First-principles data

At the HSE06+SOC level, the In0.4375Al0.5625As0.8125P0.1875/Hg0.375Zn0.625S0.5Te0.5 interface grown on InAs0.0625P0.9375(110) shows a hole barrier from the first layer into the second of -0.078 eV, a calculated first layer's gap of 1.525 eV and a calculated second layer's gap of 1.114 eV.

At the r2SCAN+rVV10 level, TiSi2 (010) (Fddd) on ScPd3 (111) (Pm-3m) shows a work of separation of 3.50 J/m², a shortest distance across of 2.31 Å and a contact potential of 0.08 eV.